First-principles data

We ran PBEsol on KSmB12 (Fm-3m, No. 225) (wavelength: 633, thickness: 10) and found that its a* is 0.00, its b* component in CIE L*a*b* color space is 1, its chroma is 1, its solar-weighted absorptance of a planar surface is 70 %, its visible light transmittance of a film 10 nm thick is 46 % and its width of the photon-energy range with indefinite permittivity is 0.00 eV.

When thiospinel CuIr2S4 (wavelength: 633, thickness: 10) is calculated with r2SCAN+rVV10, the a* is -1, the b* component in CIE L*a*b* color space is -2, the chroma is 3, the solar-weighted absorptance of a planar surface is 64 %, the visible light transmittance of a film 10 nm thick is 43 % and the width of the photon-energy range with indefinite permittivity is 0.00 eV.

When MgCuSn (F-43m, No. 216) (wavelength: 633, thickness: 10) is calculated with PBEsol, the a* is -3, the b* component in CIE L*a*b* color space is -31, the chroma is 31, the solar-weighted absorptance of a planar surface is 33 %, the visible light transmittance of a film 10 nm thick is 41 % and the width of the photon-energy range with indefinite permittivity is 0.00 eV.

When NiAs-type ScTe (wavelength: 633, thickness: 10) is calculated with r2SCAN, the a* is 4, the b* component in CIE L*a*b* color space is -6, the chroma is 7, the solar-weighted absorptance of a planar surface is 58 %, the visible light transmittance of a film 10 nm thick is 65 % and the width of the photon-energy range with indefinite permittivity is 0.00 eV.

When Y2BiO2 (I4/mmm) (wavelength: 633, thickness: 10) is calculated with PBEsol, the a* is 39, the b* component in CIE L*a*b* color space is -8, the chroma is 40, the solar-weighted absorptance of a planar surface is 48 %, the visible light transmittance of a film 10 nm thick is 88 % and the width of the photon-energy range with indefinite permittivity is 1.75 eV.

We ran PBEsol on Y4SbSe3 (I4/mmm, No. 139) (wavelength: 633, thickness: 10) and found that its a* is -2, its b* component in CIE L*a*b* color space is -14, its chroma is 14, its solar-weighted absorptance of a planar surface is 48 %, its visible light transmittance of a film 10 nm thick is 67 % and its width of the photon-energy range with indefinite permittivity is 0.00 eV.

We ran PBEsol on La3SbSe2 (Immm, No. 71) (wavelength: 633, thickness: 10) and found that its a* is -2, its b* component in CIE L*a*b* color space is -1, its chroma is 2, its solar-weighted absorptance of a planar surface is 58 %, its visible light transmittance of a film 10 nm thick is 50 % and its width of the photon-energy range with indefinite permittivity is 0.00 eV.

When Ti4N5 (I4/m) (wavelength: 633, thickness: 10) is calculated with r2SCAN, the a* is -2, the b* component in CIE L*a*b* color space is 6, the chroma is 6, the solar-weighted absorptance of a planar surface is 60 %, the visible light transmittance of a film 10 nm thick is 36 % and the width of the photon-energy range with indefinite permittivity is 0.00 eV.